Crystal & Symmetry & Theory & Result \\
\hline
Hf6ZnAs2 & P-62m & r2SCAN & mean Bader basin volume (Hf) 17.5 Å³; mean Bader basin volume (Zn) 19.0 Å³; mean Bader basin volume (As) 24.4 Å³ \\
Ca2Pd3AuSi4 & P-4m2 & r2SCAN & states at Fermi level with spin-orbit coupling 0.45 per eV per atom \\